Computed values

Zr₂V₃Pt(101̄0) (#194), t_film = 13.2 Å
functional: WC
work function φ: 3.08 eV

Rh₂Pd (#139), Ni_Rh, substitution level 1/18
functional: OFR2
electronic DOS in a window of about ±0.4 eV centered on the Fermi energy: 1.593 states/eV per atom
degree of spin polarisation around EF: 0.15 %
total magnetization of the cell: 5.206 μ_B
largest local spin magnetic moment μ_spin: 0.905 μ_B

BiSb₂Te₄ (#166)
functional: DFT (r2SCAN)
remark: doubtful
electronic DOS in a window of about ±0.2 eV centered on the Fermi energy: 0.473 states/eV per atom

ScBiSb₂Se₆, neutral Va_Se (site 6 of 6) in a sheet, 20-site supercell, all Δμ = 0 relative to the elemental phases
functional: DFT (r2SCAN)
ΔEf: 1.75 eV

RbTlI₂(101̄0) (#166), t_film = 8.7 Å
functional: optB88-vdW
calculated min. direct gap: 2.357 eV

VIr₈Ni₂ (#12)
functional: PET-OMat-S (machine-learned potential)
softest optical mode frequency at q = 0 (negative if unstable): 100.8 cm⁻¹

Ba₂CaFeO₆(110) (#225), t_film = 11.5 Å
functional: DFT (r2SCAN)
remark: doubtful: it includes the strain energy of another functional's geometry
surface formation energy: 1.16 J m-2

KScSe₂ (#166)
functional: DFT (PBEsol)
E_f: -1.64 eV per atom

Sc₄GeAsTe₂ (#10), neutral Ge_Sc (next to 1 As, 2 Ge and 3 Te), 32-atom supercell
functional: DFT (r2SCAN)
electronic DOS in a window of about ±0.4 eV centered on the Fermi energy: 0.294 states/eV per atom

Mg2Cd4S3Se3 (P3m1), neutral Se interstitial, 36-atom cell, from the pure elements
functional: SevenNet-0 (machine-learned potential)
ΔEf: 1.42 eV

Sr₂Cr₃As₂O₂ (#5), Te_As, substitution level 1/8
functional: DFT (r2SCAN)
electronic DOS in a window of about ±0.4 eV centered on the Fermi energy: 0.328 states/eV per atom
degree of spin polarisation around EF: 24.83 %
total magnetization of the cell: 13.3 μ_B
largest local spin magnetic moment μ_spin: 3.379 μ_B

Pb₅SnS₅Se (#156), Cl_Se, substitution level 1/4
functional: DFT (PBEsol)
remark: doubtful
substitution energy E_sub: -0.48 eV

InGaB₂As₄(010) (#1), t_film = 5.5 Å
functional: DFT (r2SCAN)
calculated min. direct gap: 0.199 eV

Ag₂CuPS₄ (#82), Si_P, substitution level 1/4
functional: DFT-LDA
remark: doubtful: it includes the strain energy of another functional's geometry
substitution energy E_sub: -0.97 eV

FrZnI₃ (#36)
functional: DFT (r2SCAN)
electron effective mass: 0.35 m_e

V8Ru (I4/mmm), (110) surface, 18.8 Å film
functional: hybrid DFT (HSE06)
calculated electronic band gap: 0.00 eV